First-principles data

SrAu₂AgAl₂ in P3̄m1, trigonal was studied in PET-OMat-S (machine-learned potential), where its lowest optical phonon at the zone centre (negative if imaginary) equals 58.51 cm⁻¹. Within PET-OMat-S+D3(BJ) (machine-learned potential), In₂Ga₃As₃Sb₂ in Imm2, orthorhombic is found to have a lowest optical phonon at the zone centre (negative if imaginary) of 37.95 cm⁻¹. Within DFT-PBEsol, AgInTiS₃ in Cmcm, orthorhombic is found to have a lowest optical phonon at the zone centre (negative if imaginary) of -28.10 cm⁻¹. Within DFT-PBEsol, V2MnRu3 in P4/mmm (remark: not the ground state) is found to have a lowest optical phonon at the zone centre (negative if imaginary) of 118.5 cm⁻¹.